rutile SnO2 (P42/mnm), Re on the Sn site, charge +2, spin 1/2, about D2h symmetry, nucleus: Sn with 6 O at 2.04 to 2.14 Å, 3.22 Å from the atom with the most spin, mean of 2 alike
functional: DD-PBE0 on HSE06 geometries
remark: the isotropic part lacks core polarization
a_iso(¹¹⁹Sn): -879 MHz
anisotropic ¹¹⁹Sn hyperfine coupling constant b (A∥ = a + 2b): -22.4 MHz

low quartz (SiO2), Sn on the Si site complexed with S on the O site, charge -1, spin 1/2, about C1 symmetry, nucleus: Sn with 3 O at 1.98 to 2.01 Å and 1 S at 2.49 Å, part of the defect and with the most spin
functional: PBEsol on HSE06 geometries
remark: the isotropic part lacks core polarization
a_iso(¹¹⁹Sn): -12397 MHz
anisotropic ¹¹⁹Sn hyperfine coupling constant b (A∥ = a + 2b): -141 MHz